Within DFT (r2SCAN), BaNiGe in Pnma is found to have an ω$_p$ of 1.87 eV, an rms Fermi velocity ⟨v_F²⟩^(1/2) of 2.22 ×10⁵ m/s, a resistivity–mean free path product (ρλ) of 34.8 ×10⁻¹⁶ Ω m², a lowest plasma frequency ω$_p$ of 1.33 eV, a largest intraband plasma frequency of 2.36 eV and a ρ$_{0λ}$ along the best axis of 25.1 ×10⁻¹⁶ Ω m². Within hybrid DFT (HSE06), La2PtO2 in I4/mmm is found to have a theoretical bandgap energy of 1.39 eV. Within DFT (r2SCAN), tetragonal scandium rhodium iridium boride (Sc$_2$Rh$_4$Ir$_2$B) in I4/mmm is found to have a bulk elastic modulus of 233 GPa. monoclinic Ca$_2$ScPt$_2$ intermetallic in C2/c was studied in DFT (r2SCAN), where its D(E$_F$) equals 0.55 per eV per atom.